DFT results

r2SCAN + spin-orbit coupling gives YNi4Pt (Cmmm) an orbital moments (spins along c, Y) of -0.004 μB and an orbital moments (spins along a, Y) of -0.004 μB. HSE06 + spin-orbit coupling gives mobile holes (h⁺) in ZnNaAs (P4/nmm) a Seebeck coefficient at 300 K (doping 1e+18 per cm³) of 449 μV/K, a Seebeck coefficient at 300 K (doping 1e+19 per cm³) of 273 μV/K, a Seebeck coefficient at 300 K (doping 1e+20 per cm³) of 152 μV/K and a Seebeck coefficient at 300 K (doping 1e+21 per cm³) of 56 μV/K. r2SCAN + spin-orbit coupling gives Fe7Sc3B2 (R-3m) a magnetic anisotropy constant of 0.54 MJ/m³, a magnetic anisotropy energy of 0.074 meV per magnetic atom, a magnetic anisotropy field of 1.4 T, a magnetic hardness parameter of 0.85 and a bound on the energy product of 185 kJ/m³. r2SCAN predicts that TlMnAs3S6 (P31c) has a rms displacement at 298 K (S, c) of 0.118 Å and a rms displacement at 298 K (S, perpendicular to c) of 0.158 Å.